Relaxed structures from a DFT study of AlH(CH3) adsorbed on Al-terminated θ-CuAl2(001) precovered with 2.2 dmap per nm²

They can include metastable forms and reference structures, such as a clean host or a free molecule. Learned potentials proposed many of the starting structures, and made any amorphous part.

A slab (Al81C21Cu30H52N4O4), relaxed in rev-vdW-DF2 with the first 60 atoms held:
192
Lattice="13.5152 0 0 0 13.5152 0 0 0 27.5" pbc="T T F"
Al 2.275 0.068 6
Al 5.474 0.428 6
Al 13.447 2.275 6
Al 3.131 2.635 6
Al 7.681 2.771 6
Al 10.88 3.131 6
Al 5.338 4.978 6
Al 8.537 5.338 6
Al 13.087 5.474 6
Al 2.771 5.834 6
Al 10.744 7.681 6
Al 0.428 8.041 6
Al 4.978 8.177 6
Al 8.177 8.537 6
Al 2.635 10.384 6
Al 5.834 10.744 6
Al 10.384 10.88 6
Al 0.068 11.24 6
Al 8.041 13.087 6
Al 11.24 13.447 6
Cu 0 0 7.218
Cu 9.461 1.352 7.218
Cu 5.406 2.703 7.218
Cu 1.352 4.055 7.218
Cu 10.812 5.406 7.218
Cu 6.758 6.758 7.218
Cu 2.703 8.109 7.218
Cu 12.164 9.461 7.218
Cu 8.109 10.812 7.218
Cu 4.055 12.164 7.218
Al 3.987 0.924 8.435
Al 7.186 1.284 8.435
Al 11.736 1.419 8.435
Al 1.419 1.779 8.435
Al 9.393 3.627 8.435
Al 12.591 3.987 8.435
Al 3.627 4.122 8.435
Al 6.826 4.482 8.435
Al 1.284 6.33 8.435
Al 4.482 6.69 8.435
Al 9.033 6.826 8.435
Al 12.232 7.186 8.435
Al 6.69 9.033 8.435
Al 9.889 9.393 8.435
Al 0.924 9.529 8.435
Al 4.122 9.889 8.435
Al 12.096 11.736 8.435
Al 1.779 12.096 8.435
Al 6.33 12.232 8.435
Al 9.529 12.591 8.435
Cu 0 0 9.653
Cu 9.461 1.352 9.653
Cu 5.406 2.703 9.653
Cu 1.352 4.055 9.653
Cu 10.812 5.406 9.653
Cu 6.758 6.758 9.653
Cu 2.703 8.109 9.653
Cu 12.164 9.461 9.653
Cu 8.109 10.812 9.653
Cu 4.055 12.164 9.653
Al 3.114 2.571 10.727
Al 8.511 5.273 10.709
Al 5.787 10.7 10.724
Al 10.406 10.943 10.707
Al 2.268 0.048 10.845
Al 5.481 0.441 10.801
Al 13.461 2.255 10.844
Al 7.673 2.722 10.809
Al 10.926 3.108 10.752
Al 5.289 5.007 10.777
Al 13.115 5.487 10.767
Al 2.716 5.86 10.848
Al 10.675 7.713 10.798
Al 0.448 8.007 10.765
Al 4.933 8.18 10.799
Al 2.651 10.378 10.789
Al 0.101 11.246 10.777
Al 8.012 13.107 10.796
Al 11.253 13.454 10.824
Al 8.14 8.567 10.877
Cu 9.387 1.331 12.144
Cu 5.504 2.677 12.138
Cu 1.338 4.081 12.136
Cu 10.853 5.484 12.115
Cu 6.733 6.855 12.147
Cu 12.169 9.389 12.096
Cu 8.054 10.817 12.132
Cu 2.643 8.065 12.218
Cu 4.054 12.18 12.157
Cu 0.001 13.509 12.21
Al 3.705 4.085 12.929
Al 12.522 7.108 12.873
Al 0.938 9.73 12.903
Al 6.362 12.394 12.875
Al 3.871 1.038 12.979
Al 9.419 3.71 12.964
Al 12.53 3.891 12.971
Al 6.914 4.566 12.987
Al 9.021 6.832 12.983
Al 6.254 9.228 12.996
Al 9.934 9.53 12.999
Al 9.674 12.511 12.986
Al 11.603 1.484 13.091
Al 4.492 6.631 13.102
Al 1.422 1.873 13.156
Al 12.134 11.591 13.16
Al 1.856 12.168 13.248
Al 3.728 10.025 13.404
Al 7.38 1.792 13.517
Al 1.822 6.014 13.597
O 6.837 0.078 14.253
O 0.157 6.676 14.328
O 9.482 8.19 14.276
Al 13.451 0.169 14.761
H 0.78 1.726 14.793
O 1.542 12.7 15.051
H 7.862 9.115 15.204
H 2.018 3.213 15.447
H 7.692 6.713 15.417
H 4.199 12.141 15.431
H 11.446 5.438 15.463
H 11.295 7.21 15.497
C 8.771 8.545 15.495
H 6.619 11.215 15.491
H 1.826 8.777 15.594
H 5.393 2.149 15.749
N 7.52 2.207 15.719
H 6.112 3.771 15.741
H 3.609 3.995 15.7
H 0.088 4.371 15.732
C 13.324 6.497 15.719
N 3.281 10.271 15.706
H 1.161 10.406 15.702
H 8.278 11.791 15.742
C 6.805 13.366 15.672
H 9.571 2.718 15.844
H 8.449 4.103 15.758
N 1.959 5.295 15.834
H 10.031 10.29 15.764
C 11.831 6.357 15.934
H 4.253 8.408 15.881
H 5.77 0.032 16.024
H 8.787 0.578 16.043
H 3.318 0.933 16.036
C 2.56 3.967 16.033
C 7.229 11.956 16.031
C 1.955 9.752 16.082
H 5.314 9.802 16.098
C 3.497 11.68 16.148
C 6.216 2.756 16.151
C 8.598 3.103 16.185
C 0.537 5.258 16.214
C 8.3 7.253 16.166
C 7.75 0.864 16.289
H 3.735 6.307 16.271
H 0.161 7.397 16.261
C 4.315 9.412 16.319
C 9.667 9.429 16.35
C 2.265 12.573 16.285
H 11.402 0.239 16.356
H 9.171 6.606 16.401
H 5.79 6.666 16.437
C 12.477 0.046 16.499
H 2.259 7.233 16.645
C 2.714 6.241 16.668
H 10.546 8.877 16.717
C 2.699 0.43 16.797
H 12.572 12.55 16.934
H 1.819 1.058 16.989
H 11.616 6.325 17.015
H 1.573 12.128 17.025
H 2.525 3.69 17.106
H 3.981 11.667 17.145
H 7.119 11.783 17.114
H 12.855 0.775 17.238
H 1.862 9.641 17.182
H 9.104 9.819 17.21
H 6.157 2.789 17.257
H 8.59 3.159 17.291
H 0.423 5.154 17.313
H 7.641 0.884 17.391
C 6.317 6.624 17.401
N 7.477 7.499 17.355
H 4.175 9.358 17.418
H 6.586 5.559 17.599
H 3.269 0.336 17.735
H 2.749 5.89 17.719
H 5.63 6.951 18.198
C 8.231 7.402 18.596
H 9.096 8.076 18.582
H 8.605 6.367 18.779
H 7.589 7.686 19.444

A slab (Al81C21Cu30H52N4O4), relaxed in rev-vdW-DF2 with the first 60 atoms held:
192
Lattice="13.5152 0 0 0 13.5152 0 0 0 27.5" pbc="T T F"
Al 2.275 0.068 6
Al 5.474 0.428 6
Al 13.447 2.275 6
Al 3.131 2.635 6
Al 7.681 2.771 6
Al 10.88 3.131 6
Al 5.338 4.978 6
Al 8.537 5.338 6
Al 13.087 5.474 6
Al 2.771 5.834 6
Al 10.744 7.681 6
Al 0.428 8.041 6
Al 4.978 8.177 6
Al 8.177 8.537 6
Al 2.635 10.384 6
Al 5.834 10.744 6
Al 10.384 10.88 6
Al 0.068 11.24 6
Al 8.041 13.087 6
Al 11.24 13.447 6
Cu 0 0 7.218
Cu 9.461 1.352 7.218
Cu 5.406 2.703 7.218
Cu 1.352 4.055 7.218
Cu 10.812 5.406 7.218
Cu 6.758 6.758 7.218
Cu 2.703 8.109 7.218
Cu 12.164 9.461 7.218
Cu 8.109 10.812 7.218
Cu 4.055 12.164 7.218
Al 3.987 0.924 8.435
Al 7.186 1.284 8.435
Al 11.736 1.419 8.435
Al 1.419 1.779 8.435
Al 9.393 3.627 8.435
Al 12.591 3.987 8.435
Al 3.627 4.122 8.435
Al 6.826 4.482 8.435
Al 1.284 6.33 8.435
Al 4.482 6.69 8.435
Al 9.033 6.826 8.435
Al 12.232 7.186 8.435
Al 6.69 9.033 8.435
Al 9.889 9.393 8.435
Al 0.924 9.529 8.435
Al 4.122 9.889 8.435
Al 12.096 11.736 8.435
Al 1.779 12.096 8.435
Al 6.33 12.232 8.435
Al 9.529 12.591 8.435
Cu 0 0 9.653
Cu 9.461 1.352 9.653
Cu 5.406 2.703 9.653
Cu 1.352 4.055 9.653
Cu 10.812 5.406 9.653
Cu 6.758 6.758 9.653
Cu 2.703 8.109 9.653
Cu 12.164 9.461 9.653
Cu 8.109 10.812 9.653
Cu 4.055 12.164 9.653
Al 10.932 3.136 10.732
Al 8.506 5.27 10.71
Al 0.435 7.98 10.707
Al 5.788 10.688 10.71
Al 10.405 10.967 10.704
Al 5.482 0.436 10.8
Al 13.474 2.295 10.826
Al 3.131 2.6 10.768
Al 7.673 2.708 10.827
Al 5.285 4.995 10.771
Al 13.102 5.456 10.773
Al 10.708 7.689 10.832
Al 4.952 8.177 10.776
Al 2.651 10.376 10.792
Al 0.119 11.245 10.775
Al 8.02 13.117 10.806
Al 2.267 0.062 10.856
Al 2.742 5.841 10.866
Al 8.168 8.554 10.868
Al 11.255 13.508 10.88
Cu 5.481 2.668 12.142
Cu 10.885 5.447 12.139
Cu 6.75 6.858 12.136
Cu 2.675 8.075 12.146
Cu 12.148 9.426 12.069
Cu 8.056 10.797 12.127
Cu 13.512 0.035 12.206
Cu 9.444 1.36 12.202
Cu 1.351 4.103 12.154
Cu 4.03 12.144 12.167
Al 6.344 12.347 12.849
Al 12.577 7.153 12.88
Al 0.906 9.628 12.896
Al 3.867 1.005 12.988
Al 11.782 1.895 12.977
Al 9.37 3.733 12.963
Al 3.685 4.106 13.028
Al 6.858 4.569 13
Al 9.025 6.779 12.997
Al 6.231 9.225 12.995
Al 9.92 9.496 12.992
Al 9.621 12.53 13.013
Al 4.49 6.614 13.052
Al 12.067 11.638 13.072
Al 1.439 1.923 13.196
Al 1.805 12.092 13.217
Al 12.764 4.404 13.445
Al 3.657 9.963 13.448
Al 7.342 1.727 13.521
Al 1.547 6.256 13.466
O 6.819 13.506 14.234
O 9.539 8.127 14.259
Al 13.441 0.177 14.687
H 0.831 1.688 14.836
O 1.456 12.612 15.015
O 1.824 6.328 15.219
H 7.899 8.815 15.341
C 8.912 8.406 15.537
H 6.398 11.138 15.474
H 4.072 11.921 15.538
H 8.506 6.273 15.63
H 11.406 6.313 15.58
H 0.964 10.135 15.61
C 6.601 13.293 15.638
H 5.188 2.127 15.679
N 7.319 2.128 15.737
H 1.062 3.61 15.656
H 5.944 3.728 15.659
H 10.856 4.02 15.732
N 12.817 4.765 15.685
H 13.091 6.869 15.737
H 1.687 8.499 15.748
N 3.088 10.068 15.709
H 9.838 10.371 15.737
H 8.324 3.982 15.782
H 12.118 2.779 15.947
H 3.949 8.161 15.929
H 8.033 11.695 15.885
H 5.532 13.489 15.854
H 9.364 2.54 15.969
H 6.232 7.374 15.998
H 11.274 0.321 16.117
C 6.012 2.722 16.098
H 3.373 4.289 16.101
C 12.367 6.118 16.075
C 1.758 9.544 16.087
H 5.107 9.512 16.064
C 6.964 11.88 16.059
H 8.531 0.491 16.215
H 3.232 0.731 16.153
C 8.401 2.988 16.245
C 11.823 3.803 16.206
C 3.311 11.464 16.193
C 12.317 0.036 16.329
C 7.477 0.791 16.345
C 0.639 4.425 16.266
C 8.774 7.101 16.331
C 4.095 9.177 16.324
C 9.752 9.423 16.293
C 2.103 12.4 16.282
C 1.649 5.576 16.381
H 10.771 9.03 16.447
H 12.298 12.504 16.679
H 6.365 5.774 16.771
H 9.752 6.85 16.768
C 2.561 0.223 16.864
C 2.98 4.985 16.861
C 6.461 6.869 16.948
H 1.698 0.882 17.034
H 3.715 5.791 16.993
H 1.351 11.958 16.961
H 6.74 11.728 17.128
H 12.685 0.664 17.16
H 5.91 2.788 17.199
H 12.238 6.181 17.174
H 1.284 6.263 17.18
H 1.631 9.576 17.188
H 3.727 11.413 17.219
H 8.336 3.079 17.347
H 11.731 3.903 17.305
H 0.481 4.028 17.289
H 9.293 9.626 17.273
H 7.252 0.828 17.429
N 7.795 7.234 17.404
H 3.978 9.165 17.426
H 5.712 7.162 17.699
H 3.08 0.079 17.824
H 2.866 4.448 17.817
H 8.196 5.395 18.442
C 8.158 6.498 18.604
H 9.142 6.827 18.965
H 7.417 6.694 19.393

A slab (Al81C21Cu30H52N4O4), relaxed in rev-vdW-DF2 with the first 60 atoms held:
192
Lattice="13.5152 0 0 0 13.5152 0 0 0 27.5" pbc="T T F"
Al 2.275 0.068 6
Al 5.474 0.428 6
Al 13.447 2.275 6
Al 3.131 2.635 6
Al 7.681 2.771 6
Al 10.88 3.131 6
Al 5.338 4.978 6
Al 8.537 5.338 6
Al 13.087 5.474 6
Al 2.771 5.834 6
Al 10.744 7.681 6
Al 0.428 8.041 6
Al 4.978 8.177 6
Al 8.177 8.537 6
Al 2.635 10.384 6
Al 5.834 10.744 6
Al 10.384 10.88 6
Al 0.068 11.24 6
Al 8.041 13.087 6
Al 11.24 13.447 6
Cu 0 0 7.218
Cu 9.461 1.352 7.218
Cu 5.406 2.703 7.218
Cu 1.352 4.055 7.218
Cu 10.812 5.406 7.218
Cu 6.758 6.758 7.218
Cu 2.703 8.109 7.218
Cu 12.164 9.461 7.218
Cu 8.109 10.812 7.218
Cu 4.055 12.164 7.218
Al 3.987 0.924 8.435
Al 7.186 1.284 8.435
Al 11.736 1.419 8.435
Al 1.419 1.779 8.435
Al 9.393 3.627 8.435
Al 12.591 3.987 8.435
Al 3.627 4.122 8.435
Al 6.826 4.482 8.435
Al 1.284 6.33 8.435
Al 4.482 6.69 8.435
Al 9.033 6.826 8.435
Al 12.232 7.186 8.435
Al 6.69 9.033 8.435
Al 9.889 9.393 8.435
Al 0.924 9.529 8.435
Al 4.122 9.889 8.435
Al 12.096 11.736 8.435
Al 1.779 12.096 8.435
Al 6.33 12.232 8.435
Al 9.529 12.591 8.435
Cu 0 0 9.653
Cu 9.461 1.352 9.653
Cu 5.406 2.703 9.653
Cu 1.352 4.055 9.653
Cu 10.812 5.406 9.653
Cu 6.758 6.758 9.653
Cu 2.703 8.109 9.653
Cu 12.164 9.461 9.653
Cu 8.109 10.812 9.653
Cu 4.055 12.164 9.653
Al 2.289 0.103 10.743
Al 8.518 5.256 10.722
Al 5.798 10.692 10.729
Al 10.418 10.936 10.729
Al 5.534 0.436 10.782
Al 13.422 2.28 10.789
Al 3.113 2.619 10.763
Al 7.682 2.698 10.841
Al 10.893 3.104 10.8
Al 5.296 4.991 10.764
Al 13.115 5.481 10.799
Al 2.729 5.846 10.817
Al 10.695 7.72 10.787
Al 0.45 8.023 10.786
Al 4.952 8.189 10.79
Al 8.198 8.555 10.829
Al 2.608 10.399 10.792
Al 8.072 13.104 10.837
Al 11.241 13.447 10.803
Al 0.056 11.244 10.873
Cu 5.48 2.673 12.145
Cu 10.858 5.431 12.121
Cu 6.793 6.821 12.105
Cu 2.695 8.051 12.146
Cu 8.148 10.815 12.127
Cu 4.096 12.207 12.096
Cu 13.509 13.469 12.129
Cu 9.423 1.323 12.209
Cu 1.334 4.101 12.156
Cu 12.222 9.48 12.158
Al 12.426 7.151 12.838
Al 6.396 12.326 12.845
Al 3.871 1.029 12.97
Al 9.407 3.679 13.039
Al 12.53 3.807 13.016
Al 3.687 4.122 12.958
Al 6.913 4.545 12.981
Al 4.545 6.611 13.011
Al 9.058 6.811 12.973
Al 6.495 9.144 12.954
Al 1.071 9.681 12.978
Al 9.805 12.494 13.035
Al 11.738 1.323 13.147
Al 1.379 1.807 13.055
Al 9.984 9.515 13.051
Al 4.047 9.945 13.128
Al 1.947 12.424 13.167
Al 7.313 1.714 13.529
Al 1.778 6.14 13.516
Al 12.288 11.667 13.468
O 0.073 6.716 14.226
O 6.787 13.493 14.24
O 9.439 8.148 14.302
H 1.946 12.508 14.932
H 7.612 8.79 15.069
Al 1.214 10.959 15.254
O 12.95 11.491 15.306
H 5.933 3.881 15.546
H 7.937 6.357 15.527
H 11.296 7.423 15.52
C 8.591 8.423 15.451
H 5.721 11.29 15.481
H 5.192 0.207 15.552
H 5.016 2.362 15.618
C 13.398 6.94 15.632
H 3.844 7.266 15.65
C 6.253 13.393 15.574
N 2.155 6.011 15.717
H 2.303 8.131 15.719
H 9.428 10.403 15.722
N 7.134 2.166 15.756
H 2.466 3.921 15.849
H 3.945 4.915 15.768
H 11.633 5.697 15.807
H 0.132 2.711 15.888
H 8.245 3.953 15.883
H 0.176 7.987 15.855
H 11.32 2.385 16.027
H 9.203 2.462 16.021
C 5.88 2.897 16.036
C 11.958 6.723 16.049
C 2.845 7.259 16.106
H 7.363 11.616 16.106
C 6.323 11.973 16.104
H 0.413 4.942 16.17
C 2.936 4.854 16.193
C 8.375 7.117 16.222
H 11.234 12.201 16.166
N 12.739 0.887 16.342
H 1.263 1.385 16.262
C 8.261 2.941 16.309
C 0.809 5.959 16.323
H 5.977 8.251 16.349
C 9.222 9.495 16.314
H 8.131 0.44 16.413
C 7.1 0.831 16.395
H 10.643 0.784 16.416
C 0.301 1.841 16.544
H 9.359 6.74 16.542
C 12.257 11.944 16.497
H 5.741 6.501 16.626
C 11.456 1.488 16.652
H 10.165 9.128 16.74
H 3.129 10.273 16.801
H 12.022 9.862 17.042
C 2.066 10.502 16.996
H 5.753 3.03 17.129
H 11.852 6.892 17.133
C 6.141 7.44 17.075
H 8.55 9.748 17.145
H 5.925 11.932 17.131
H 0.515 12.964 17.116
C 12.949 13.173 17.087
H 2.931 7.327 17.207
H 2.992 4.861 17.299
H 6.733 0.91 17.437
H 8.187 2.995 17.412
H 0.864 6.159 17.411
N 7.55 7.314 17.41
H 1.629 9.63 17.507
C 12.206 10.825 17.535
H 0.365 2.198 17.601
H 11.374 1.777 17.728
H 2.042 11.349 17.701
H 5.56 7.666 17.982
H 7.393 5.271 18.052
H 13.152 10.753 18.09
H 12.622 13.29 18.149
H 11.397 11.008 18.258
C 7.748 6.268 18.4
H 8.815 6.185 18.653
H 7.193 6.52 19.316

A slab (Al81C21Cu30H52N4O4), relaxed in rev-vdW-DF2 with the first 60 atoms held:
192
Lattice="13.5152 0 0 0 13.5152 0 0 0 27.5" pbc="T T F"
Al 2.275 0.068 6
Al 5.474 0.428 6
Al 13.447 2.275 6
Al 3.131 2.635 6
Al 7.681 2.771 6
Al 10.88 3.131 6
Al 5.338 4.978 6
Al 8.537 5.338 6
Al 13.087 5.474 6
Al 2.771 5.834 6
Al 10.744 7.681 6
Al 0.428 8.041 6
Al 4.978 8.177 6
Al 8.177 8.537 6
Al 2.635 10.384 6
Al 5.834 10.744 6
Al 10.384 10.88 6
Al 0.068 11.24 6
Al 8.041 13.087 6
Al 11.24 13.447 6
Cu 0 0 7.218
Cu 9.461 1.352 7.218
Cu 5.406 2.703 7.218
Cu 1.352 4.055 7.218
Cu 10.812 5.406 7.218
Cu 6.758 6.758 7.218
Cu 2.703 8.109 7.218
Cu 12.164 9.461 7.218
Cu 8.109 10.812 7.218
Cu 4.055 12.164 7.218
Al 3.987 0.924 8.435
Al 7.186 1.284 8.435
Al 11.736 1.419 8.435
Al 1.419 1.779 8.435
Al 9.393 3.627 8.435
Al 12.591 3.987 8.435
Al 3.627 4.122 8.435
Al 6.826 4.482 8.435
Al 1.284 6.33 8.435
Al 4.482 6.69 8.435
Al 9.033 6.826 8.435
Al 12.232 7.186 8.435
Al 6.69 9.033 8.435
Al 9.889 9.393 8.435
Al 0.924 9.529 8.435
Al 4.122 9.889 8.435
Al 12.096 11.736 8.435
Al 1.779 12.096 8.435
Al 6.33 12.232 8.435
Al 9.529 12.591 8.435
Cu 0 0 9.653
Cu 9.461 1.352 9.653
Cu 5.406 2.703 9.653
Cu 1.352 4.055 9.653
Cu 10.812 5.406 9.653
Cu 6.758 6.758 9.653
Cu 2.703 8.109 9.653
Cu 12.164 9.461 9.653
Cu 8.109 10.812 9.653
Cu 4.055 12.164 9.653
Al 2.29 0.104 10.742
Al 8.518 5.257 10.722
Al 5.799 10.693 10.729
Al 10.418 10.937 10.729
Al 5.535 0.436 10.782
Al 13.421 2.281 10.787
Al 3.114 2.621 10.764
Al 7.682 2.699 10.841
Al 10.893 3.104 10.799
Al 5.296 4.99 10.764
Al 13.116 5.482 10.798
Al 2.729 5.846 10.818
Al 10.696 7.721 10.788
Al 0.451 8.025 10.787
Al 4.953 8.191 10.789
Al 8.199 8.555 10.829
Al 2.608 10.4 10.792
Al 8.072 13.104 10.837
Al 11.241 13.449 10.804
Al 0.057 11.245 10.873
Cu 5.48 2.674 12.145
Cu 10.859 5.433 12.121
Cu 6.795 6.822 12.105
Cu 2.697 8.054 12.146
Cu 8.149 10.816 12.127
Cu 4.098 12.209 12.095
Cu 13.51 13.472 12.128
Cu 9.424 1.325 12.209
Cu 1.334 4.105 12.157
Cu 12.224 9.481 12.159
Al 12.43 7.151 12.839
Al 6.397 12.327 12.845
Al 3.874 1.03 12.971
Al 1.383 1.808 13.049
Al 9.406 3.682 13.036
Al 12.529 3.808 13.015
Al 3.686 4.122 12.963
Al 6.912 4.547 12.982
Al 4.547 6.61 13.007
Al 9.059 6.814 12.973
Al 6.497 9.144 12.954
Al 1.071 9.684 12.981
Al 9.803 12.496 13.035
Al 9.986 9.518 13.05
Al 4.05 9.948 13.127
Al 11.739 1.323 13.151
Al 1.949 12.426 13.166
Al 7.314 1.715 13.528
Al 1.784 6.146 13.518
Al 12.287 11.674 13.465
O 0.075 6.713 14.228
O 6.786 13.495 14.239
O 9.443 8.151 14.302
H 1.951 12.512 14.93
H 7.625 8.812 15.072
Al 1.207 10.968 15.255
O 12.948 11.514 15.303
H 7.91 6.378 15.524
H 11.3 7.418 15.521
C 8.6 8.432 15.453
H 5.733 11.29 15.486
H 5.202 0.205 15.564
H 5.024 2.358 15.624
H 5.937 3.879 15.553
C 13.407 6.957 15.631
H 3.853 7.314 15.628
C 6.263 13.393 15.577
N 2.172 6.046 15.719
H 2.305 8.166 15.701
H 9.465 10.4 15.728
N 7.143 2.166 15.754
H 3.97 4.962 15.774
H 11.655 5.7 15.835
H 0.177 8.01 15.837
H 0.169 2.753 15.862
H 2.497 3.96 15.873
H 8.25 3.956 15.877
H 11.351 2.444 16.036
H 9.212 2.468 16.008
C 5.888 2.893 16.041
C 11.971 6.734 16.058
C 2.857 7.302 16.091
H 7.381 11.615 16.095
C 6.34 11.972 16.104
H 1.293 1.418 16.218
C 2.963 4.9 16.205
H 0.441 4.972 16.199
C 8.37 7.126 16.219
H 11.246 12.268 16.154
N 12.766 0.937 16.325
C 8.271 2.944 16.302
C 0.83 5.995 16.333
C 9.246 9.493 16.317
H 8.148 0.441 16.402
C 7.116 0.831 16.392
H 10.672 0.848 16.444
H 6.004 8.326 16.391
C 0.339 1.881 16.514
H 9.351 6.729 16.524
C 12.264 11.996 16.489
H 5.727 6.578 16.637
C 11.494 1.547 16.66
H 10.184 9.111 16.743
H 3.112 10.287 16.817
C 2.049 10.516 17.004
H 5.764 3.024 17.134
H 11.867 6.92 17.141
C 6.155 7.498 17.1
H 11.996 9.926 17.058
H 5.953 11.928 17.135
H 0.543 13.002 17.077
C 12.978 13.22 17.066
H 2.95 7.381 17.191
H 8.578 9.754 17.15
H 3.025 4.92 17.31
H 6.757 0.908 17.437
H 8.203 2.996 17.405
H 0.889 6.212 17.418
N 7.564 7.328 17.418
H 1.607 9.646 17.515
C 12.193 10.891 17.54
H 0.421 2.236 17.571
H 11.436 1.84 17.737
H 2.02 11.364 17.708
H 7.352 5.279 18.024
H 5.588 7.722 18.017
H 13.135 10.811 18.1
H 12.671 13.341 18.134
H 11.383 11.094 18.258
C 7.74 6.259 18.387
H 8.807 6.139 18.626
H 7.203 6.51 19.314
